First-principles data

Compound  Space group  Method  Result
PdCo<sub>2</sub>P  Cmcm  DFT (r2SCAN)  ε<sub>2</sub> at 3 eV excluding the intraband (Drude) term 11; ε<sub>2</sub> at 5 eV excluding the intraband (Drude) term 8.1
In<sub>3</sub>Pt<sub>4</sub>Ba<sub>2</sub>  Cmce  DFT (r2SCAN)  ε<sub>2</sub> at 0.5 eV excluding the intraband (Drude) term 77; ε<sub>2</sub> at 0.75 eV excluding the intraband (Drude) term 58; ε<sub>2</sub> at 1 eV excluding the intraband (Drude) term 43; ε<sub>2</sub> at 1.25 eV excluding the intraband (Drude) term 29; ε<sub>2</sub> at 1.5 eV excluding the intraband (Drude) term 19; ε<sub>2</sub> at 2 eV excluding the intraband (Drude) term 14
OsSi  Pm-3m  DFT (r2SCAN)  ε<sub>2</sub> at 0.5 eV excluding the intraband (Drude) term 35; ε<sub>2</sub> at 0.75 eV excluding the intraband (Drude) term 8.4; ε<sub>2</sub> at 1 eV excluding the intraband (Drude) term 3.6; ε<sub>2</sub> at 1.25 eV excluding the intraband (Drude) term 2.1; ε<sub>2</sub> at 1.5 eV excluding the intraband (Drude) term 1.6; ε<sub>2</sub> at 2 eV excluding the intraband (Drude) term 3.8
SrCaBiF2  I4mm  DFT (r2SCAN)  ε<sub>2</sub> at 0.5 eV excluding the intraband (Drude) term 0.69; ε<sub>2</sub> at 0.75 eV excluding the intraband (Drude) term 0.19; ε<sub>2</sub> at 1 eV excluding the intraband (Drude) term 0.07; ε<sub>2</sub> at 1.25 eV excluding the intraband (Drude) term 0.03; ε<sub>2</sub> at 1.5 eV excluding the intraband (Drude) term 0.02; ε<sub>2</sub> at 2 eV excluding the intraband (Drude) term 0.03
Sc2RuSi2  C2/m  DFT (r2SCAN)  ε<sub>2</sub> at 0.5 eV excluding the intraband (Drude) term 34; ε<sub>2</sub> at 0.75 eV excluding the intraband (Drude) term 40; ε<sub>2</sub> at 1 eV excluding the intraband (Drude) term 31; ε<sub>2</sub> at 1.25 eV excluding the intraband (Drude) term 25; ε<sub>2</sub> at 1.5 eV excluding the intraband (Drude) term 20; ε<sub>2</sub> at 2 eV excluding the intraband (Drude) term 17
Al<sub>2</sub>Pt<sub>5</sub>Pd<sub>5</sub>  C2/m  DFT (r2SCAN)  ε<sub>2</sub> at 3 eV excluding the intraband (Drude) term 12; ε<sub>2</sub> at 5 eV excluding the intraband (Drude) term 5.1
Ga<sub>9</sub>Ag<sub>2</sub>Ca<sub>3</sub>  Immm  DFT (r2SCAN)  ε<sub>2</sub> at 3 eV excluding the intraband (Drude) term 18; ε<sub>2</sub> at 5 eV excluding the intraband (Drude) term 5.1
Sn<sub>3</sub>AlPt<sub>4</sub>La<sub>2</sub>  P-4m2  DFT (r2SCAN)  ε<sub>2</sub> at 0.5 eV excluding the intraband (Drude) term 70; ε<sub>2</sub> at 0.75 eV excluding the intraband (Drude) term 43; ε<sub>2</sub> at 1 eV excluding the intraband (Drude) term 26; ε<sub>2</sub> at 1.25 eV excluding the intraband (Drude) term 18; ε<sub>2</sub> at 1.5 eV excluding the intraband (Drude) term 14; ε<sub>2</sub> at 2 eV excluding the intraband (Drude) term 11